Computed values

orthorhombic CsLiCu2Br4 in No. 23, under uniaxial strain of -1% in the [100] direction by DFT-PBEsol (remark: without LO-TO splitting) → maximum zone-center phonon frequency (no LO-TO splitting) 313 cm-1
monoclinic Ge2STe3 in No. 8, +1.6% equibiaxial strain in (001), other strain components zero by rVV10 (remark: doubtful: a control may not isolate what it is meant to, or may not be quite as described; without LO-TO splitting) → maximum zone-center phonon frequency (no LO-TO splitting) 338 cm-1
cubic YAu2Al in No. 225, at the lattice parameters of YAu2In by DFT-r2SCAN (remark: without LO-TO splitting) → maximum zone-center phonon frequency (no LO-TO splitting) 164 cm-1
triclinic Cu2TlAlSeS3 in No. 1 by PET-OMAD-S+D3(BJ) (machine-learned potential) (remark: without LO-TO splitting) → maximum zone-center phonon frequency (no LO-TO splitting) 425 cm-1